At the PBEsol ΔSCF on r2SCAN+rVV10 geometries level, an N atom (in CH3N; bonded to C, and to 3 Mo of the surface) of the adsorbed product of the step NMe2* → NMe* + CH3* (earlier: NMe2 is adsorbed alone) on bare Mo(110) slab (θ = 0.89 nm⁻²) (remark: not checked against measurements; the product may have lower forms) shows a core-level N 1s binding-energy shift (relative to N bonded to H and 2 C in gaseous HNMe2, after adding the adsorbate-free surface's work function) of -2.64 eV.